Simulation summary

DFT (LDA) run on Ge₅SiN₈ (space group No. 216), +1.5% biaxial strain in the (111) plane, other dimensions held finished: theoretical minimum direct energy gap = 1.706 eV